LAK on r2SCAN geometries run on non-crystalline In-Ga oxide of metal composition In:Ga = 2:1, O atom (bonded to 2 In and 1 Ga; 3.53 Å from the defect) at interstitial H (charge -1; as a hydroxyl; nearest metals In at 2.4 Å, Ga at 2.4 Å, In at 2.6 Å, In at 2.6 Å and In at 3.1 Å) (remark: such values missed their lab check; a learned potential made the glass; metals trap two of the electrons, and in HSE06 such forms are almost never as stable as charge +1; includes a lasting rearrangement of the glass) finished: ¹⁷O quadrupolar coupling constant C_Q = 5.14 MHz
DFT-r2SCAN run on amorphous In-Zn oxide (In:Zn = 1:5), O atom (bonded to 3 Zn; 3.67 Å from the defect) at interstitial H (charge +1; as a hydroxyl; nearest metals In at 2.5 Å, Zn at 2.5 Å, Zn at 2.6 Å, Zn at 2.8 Å and Zn at 2.8 Å) (remark: such values missed their lab check; a learned potential made the glass; includes a lasting rearrangement of the glass) finished: ¹⁷O quadrupolar coupling constant C_Q = 4.42 MHz, quadrupolar asymmetry parameter ηQ = 0.55
DFT-r2SCAN run on a-In–Ga–Zn–O with cation ratio In:Ga:Zn = 1:3:6, O atom (of a hydroxyl; neighbours Zn at 1.90 Å (which has 4 O), Zn at 2.21 Å (5 O), In at 2.30 Å (6 O); H at 0.997 Å; 1.0 Å from the defect) at interstitial H (charge -1; as a hydroxyl; nearest metals Zn at 2.3 Å, Zn at 2.4 Å, Ga at 2.6 Å, Zn at 2.6 Å and In at 3.0 Å) (remark: such values missed their lab check; a learned potential made the glass; metals trap two of the electrons, and in HSE06 such forms are almost never as stable as charge +1; includes a lasting rearrangement of the glass; the sign means little, as η is near 1) finished: ¹⁷O quadrupolar coupling constant C_Q = -3.91 MHz, quadrupolar asymmetry parameter ηQ = 0.95
LAK on r2SCAN geometries run on amorphous Ga-Zn oxide (Ga:Zn = 1:1), O atom (bonded to 4 Zn at 1.94 to 2.01 Å), defect-free, quenched sample 4 (remark: such values missed their lab check; a learned potential made the glass) finished: ¹⁷O quadrupolar coupling constant C_Q = 2.59 MHz
LAK on r2SCAN geometries run on non-crystalline Ga-Zn oxide of metal composition Ga:Zn = 2:1, O atom (bonded to 2 Ga and 1 Zn at 1.83 to 1.93 Å) (the higher in coupling of 2 such), undefected host, quenched structure no. 8 (remark: such values missed their lab check; a learned potential made the glass) finished: ¹⁷O quadrupolar coupling constant C_Q = 4.84 MHz
LAK on r2SCAN geometries run on non-crystalline In-Zn oxide of metal composition In:Zn = 5:1, O atom (bonded to 4 In at 2.16 to 2.29 Å), undefected host, quenched structure no. 6 (remark: such values missed their lab check; a learned potential made the glass; the sign means little, as η is near 1) finished: ¹⁷O quadrupolar coupling constant C_Q = 2.91 MHz
LAK on r2SCAN geometries run on a-In–Ga–Zn–O with cation ratio In:Ga:Zn = 2:1:3, O atom (bonded to 1 In and 3 Zn; 3.35 Å from the defect) at an O vacancy (charge 0; the missing O was bonded to 1 In and 2 Zn; nearest metals Zn at 1.2 Å, In at 1.8 Å, Zn at 2.5 Å, Zn at 3.3 Å and Zn at 3.3 Å) (remark: such values missed their lab check; a learned potential made the glass) finished: ¹⁷O quadrupolar coupling constant C_Q = 2.49 MHz
LAK on r2SCAN geometries run on amorphous In-Ga-Zn oxide (In:Ga:Zn = 1:4:1), O atom (bonded to 1 In, 1 Ga and 1 Zn; 2.69 Å from the defect) at interstitial H (charge -1; as H on metal; nearest metals Ga at 1.8 Å, In at 1.9 Å, Ga at 2.8 Å, Ga at 3.0 Å and Zn at 3.2 Å) (remark: such values missed their lab check; a learned potential made the glass; usually not the lowest form at this charge) finished: ¹⁷O quadrupolar coupling constant C_Q = 2.48 MHz
LAK on r2SCAN geometries run on non-crystalline In-Zn oxide of metal composition In:Zn = 1:2, O atom (bonded to 2 In and 2 Zn; 2.46 Å from the defect) at an O vacancy holding two H (charge 0; as two H on metals; the missing O was bonded to 2 In and 2 Zn; nearest metals In at 2.1 Å, Zn at 2.2 Å, Zn at 2.4 Å, In at 2.8 Å and Zn at 3.0 Å) (remark: such values missed their lab check; a learned potential made the glass; includes a lasting rearrangement of the glass; the sign means little, as η is near 1) finished: ¹⁷O quadrupolar coupling constant C_Q = -1.02 MHz
LAK on r2SCAN geometries run on amorphous InGaZnO4 cooled from the melt at 3 K/ps, O atom (bonded to 1 In, 1 Ga and 2 Zn; 2.65 Å from the defect) at an O vacancy with one H 2.4 Å away (charge -1; as H on metal; the missing O was bonded to 2 Ga and 1 Zn; the metals nearest to the vacant site are Zn at 1.4 Å, Ga at 1.4 Å, Ga at 2.0 Å, Zn at 3.4 Å and Zn at 3.7 Å) (remark: such values missed their lab check; a learned potential made the glass; it may ionize in a larger cell; metals trap two of the electrons, and in HSE06 such forms are almost never as stable as charge +1) finished: ¹⁷O quadrupolar coupling constant C_Q = -3.47 MHz
LAK on r2SCAN geometries run on a-In–Ga–Zn–O with cation ratio In:Ga:Zn = 1:2:1, O atom (neighbours Ga at 1.79 Å (which has 4 O), Zn at 1.94 Å (4 O), Ga at 2.00 Å (4 O); 2.64 Å from the defect) at interstitial H (charge -1; as H on metal; nearest metals Ga at 1.6 Å, Ga at 2.7 Å, Zn at 2.7 Å, Zn at 3.0 Å and Zn at 3.3 Å) (remark: such values missed their lab check; a learned potential made the glass; usually not the lowest form at this charge) finished: ¹⁷O quadrupolar coupling constant C_Q = 5.00 MHz, quadrupolar asymmetry parameter ηQ = 0.73
HSE06 on r2SCAN geometries run on amorphous In-Ga-Zn oxide (In:Ga:Zn = 2:1:2), O atom (of a hydroxyl; neighbours Zn at 1.99 Å (which has 4 O), Ga at 2.05 Å (6 O), Zn at 2.08 Å (5 O); H at 0.969 Å; 0.97 Å from the defect) at interstitial H (charge +1; as a hydroxyl; nearest metals Zn at 2.3 Å, Ga at 2.5 Å, Zn at 2.5 Å, In at 2.7 Å and Ga at 2.9 Å) (remark: such values missed their lab check; a learned potential made the glass) finished: ¹⁷O quadrupolar coupling constant C_Q = -6.76 MHz, quadrupolar asymmetry parameter ηQ = 0.69